DFT results

[linear response in PBEsol] PbAs₃ (lead arsenide) (R-3m): electron-phonon coupling constant = 0.39
[r²SCAN+rVV10] NaCuS (sodium copper sulfide) (Pnma): average volume per atom = 22 Å^3/atom
[r²SCAN+rVV10] La₃Ge₃Br₂ (C2/m): current spin polarization (I_maj − I_min)/(I_maj + I_min) = 0.0 %, vF (rms) = 3.54 10⁵ m/s, lowest plasma frequency ωp along any direction = 0.73 eV, ρλ product = 55.4 10⁻¹⁶ Ω m², (ρλ)_min (best transport axis) = 25.1 10⁻¹⁶ Ω m², ρλ along the worst axis = 255.4 10⁻¹⁶ Ω m²
[r2SCAN] SrZn2Al2 (I4/mmm): average volume per atom = 20 Å^3/atom
[r²SCAN, from the optical spectrum] Au5Cd (R32): Drude plasma frequency = 8.09 eV
[derived from G0W0@r²SCAN] ordered GeTe₀.₅Se₀.₅ (R3m): calculated G0W0 band gap = 0.78 eV
[r2SCAN] intermetallic MgMoPt (F-43m): density = 9.50 g/cm3, decomposition energy (negative if stable) = 589 meV per atom, E_coh = 4.36 eV/atom, DOS(EF) = 0.36 per eV per atom
[r2SCAN] Ag₂CdI₄ (silver cadmium iodide) (I-4): average volume per atom = 38 Å^3/atom